Calculated properties

Co₈Cu (space group I4/mmm, no. 139) by r2SCAN meta-GGA → mean Co Bader volume 10.9 Å³, mean Cu Bader volume 11.1 Å³